Compound; Case; Functional; Remark; Stretched Ti-Cl bond length in the TS geometry (bond breaking) [Å]; TS imaginary mode frequency with a frozen slab (absolute value) [1/cm]; Zero-point energy correction to the forward activation energy [eV]
reaction TiCl4* → TiCl3* + Cl* on Al-terminated γ-TiAl(110) precovered with 19.0 Ti per nm²; surface cell area 1.37 nm²; rev-vdW-DF2; "the barrier may be too high, as the path starts above the reactants' lowest state; the surface itself rearranges; the layer rearranges into a lower form than its reference"; 3.20; 47; -0.01